* CdNa$_{6}$I$_{8}$ in Fm$\bar{3}$m: hybrid DFT (HSE06) magnetic moment per atom 0.00 μ_B/atom
* Ti2Si2O7 in C2/m: r²SCAN+U magnetic moment per atom 0.00 μ_B/atom
* Zn$_{5}$Dy$_{4}$Ca in P4/mmm: DFT (r2SCAN) (remark: 4f moments left out) magnetic moment per atom 0.00 μ_B/atom
* TaTiC$_{2}$ in R$\bar{3}$m: DFT (r2SCAN) magnetic moment per atom 0.00 μ_B/atom
* Cu(ClO3)2 in P21: r²SCAN+U (remark: the magnetic order is undecided) magnetic moment per atom 0.11 μ_B/atom
* In$_{7}$Pd$_{8}$Zr in Pm$\bar{3}$m: DFT (r2SCAN) magnetic moment per atom 0.00 μ_B/atom
* NiCoMg in Imma: revTPSS (remark: the magnetic order is undecided) magnetic moment per atom 0.62 μ_B/atom
* Sr2CuGa in R3m: DFT (r2SCAN) (remark: the magnetic order is undecided) magnetic moment per atom 0.06 μ_B/atom
* ordered BiTe$_{0.5}$S$_{2.5}$ in Cmcm: r²SCAN+D4 magnetic moment per atom 0.00 μ_B/atom
* Ga$_{3}$K$_{2}$ in I4/mmm: r²SCAN+rVV10 magnetic moment per atom 0.00 μ_B/atom
* Al$_{2}$FeSc$_{6}$ in Fm$\bar{3}$m: DFT (r2SCAN) magnetic moment per atom 0.11 μ_B/atom
* LaIrIn2 in Pbcm: DFT (r2SCAN) magnetic moment per atom 0.00 μ_B/atom